First-principles data

At the G0W0@r2SCAN level, RbCd(NO2)3 (R3) shows a lowest direct r2SCAN+G0W0 bandgap of 5.74 eV and an energy difference between the lowest direct and fundamental quasiparticle gaps (G₀W₀, r²SCAN starting point) of 0.00 eV.

At the G0W0@r2SCAN level, rhombohedral Ge2I3Br (R-3m) (start: r²SCAN) shows a lowest direct r2SCAN+G0W0 bandgap of 2.79 eV and an energy difference between the lowest direct and fundamental quasiparticle gaps (G₀W₀, r²SCAN starting point) of 0.04 eV.

At the G0W0@r2SCAN level, rhombohedral La2GeI2 (R-3m) (start: r²SCAN) shows a lowest direct r2SCAN+G0W0 bandgap of 0.78 eV and an energy difference between the lowest direct and fundamental quasiparticle gaps (G₀W₀, r²SCAN starting point) of 0.05 eV.

At the G0W0@r2SCAN level, vacancy-ordered double perovskite cesium tellurium chloride (Fm-3m) (start: r²SCAN) shows a lowest direct r2SCAN+G0W0 bandgap of 4.66 eV and an energy difference between the lowest direct and fundamental quasiparticle gaps (G₀W₀, r²SCAN starting point) of 0.24 eV.

At the G0W0@r2SCAN level, monoclinic BeB2S4 (Pc) shows a lowest direct r2SCAN+G0W0 bandgap of 4.45 eV and an energy difference between the lowest direct and fundamental quasiparticle gaps (G₀W₀, r²SCAN starting point) of 0.20 eV.

According to G0W0@r2SCAN, tetragonal Pd2SCl2 (I41/amd) has a lowest direct r2SCAN+G0W0 bandgap of 2.31 eV and an energy difference between the lowest direct and fundamental quasiparticle gaps (G₀W₀, r²SCAN starting point) of 0.38 eV.

At the G0W0@r2SCAN level, monoclinic RhBO3 (C2/c) shows a lowest direct r2SCAN+G0W0 bandgap of 2.57 eV and an energy difference between the lowest direct and fundamental quasiparticle gaps (G₀W₀, r²SCAN starting point) of 0.04 eV.

At the G0W0@r2SCAN level, KSbCl6 (C2/c) (start: r²SCAN) shows a lowest direct r2SCAN+G0W0 bandgap of 4.68 eV and an energy difference between the lowest direct and fundamental quasiparticle gaps (G₀W₀, r²SCAN starting point) of 0.00 eV.

According to G0W0@r2SCAN, orthorhombic Cs2PoSeS (Imm2) (start: r²SCAN) has a lowest direct r2SCAN+G0W0 bandgap of 1.74 eV and an energy difference between the lowest direct and fundamental quasiparticle gaps (G₀W₀, r²SCAN starting point) of 0.08 eV.

At the G0W0@r2SCAN level, orthorhombic K2NaBP2 (Immm) (start: r²SCAN) shows a lowest direct r2SCAN+G0W0 bandgap of 2.86 eV and an energy difference between the lowest direct and fundamental quasiparticle gaps (G₀W₀, r²SCAN starting point) of 0.36 eV.

As measured, CdSiAs2 (I-42d) has a band gap of 1.6 eV. At the G0W0@r2SCAN level, chalcopyrite CdSiAs2 (I-42d) (start: r²SCAN) shows a lowest direct r2SCAN+G0W0 bandgap of 1.58 eV and an energy difference between the lowest direct and fundamental quasiparticle gaps (G₀W₀, r²SCAN starting point) of 0.00 eV.

According to G0W0@r2SCAN, monoclinic niobium oxide dibromide (NbOBr2) (C2) (start: r²SCAN) has a lowest direct r2SCAN+G0W0 bandgap of 2.23 eV and an energy difference between the lowest direct and fundamental quasiparticle gaps (G₀W₀, r²SCAN starting point) of 0.13 eV.